- Sn2Au2Mg2Ba (R-3m): r2SCAN meta-GGA formation energy from the elements -0.59 eV per atom